Simulation summary

| formula | symmetry | system | theory | remark | result |
|---|---|---|---|---|---|
| Mg2Ni3O8 | C2/m | (110) surface, ending in O over O and Mg, from the bulk band edges | r²SCAN+U | - | E_vac − E_CBM 5.87 eV |
| TmRbO2 | R-3m, rhombohedral | nitrogen on the oxygen site (N_{O}) | HSE06 hybrid DFT | 4f levels left out | (+2/+1) CTL above the VBM 0.88 eV; (+2/+1) CTL below the CBM 4.28 eV; (+1/0) CTL above the VBM 1.33 eV; (+1/0) CTL below the CBM 3.82 eV; (0/-1) CTL above the VBM 2.45 eV; (0/-1) CTL below the CBM 2.71 eV |
| InCuSiS4 | I-4, tetragonal | nitrogen on the sulfur site (N_{S}) | r²SCAN with HSE06 band edges | - | ZPL energy for electron capture by the 0 charge state 1.59 eV; relaxation energy for electron capture in charge state 0 0.25 eV; average phonon energy ⟨ħω⟩ for electron trapping at a defect of charge 0 60 meV; lower-bound estimate of the Huang–Rhys parameter S for electron trapping in charge state 0 4.2; classical CC-diagram barrier to nonradiative electron trapping by a defect of charge 0 1.75 eV; emission peak energy for radiative electron capture in charge state 0 1.33 eV |
| LiMg2RuH7 | P63/mmc | interstitial Ru | HSE06 hybrid DFT | - | (-3/-4) CTL above the VBM 3.92 eV; (-3/-4) CTL below the CBM 0.62 eV |